According to r2SCANh, monoclinic ordered CuCNTe0.25Se0.25S0.5 (No. 8) (remark: doubtful: it includes the strain energy of another functional's geometry) has an energy of mixing from Cu2C2N2SeS and Cu2C2N2TeS in the Pm structure of 1.436 meV/atom.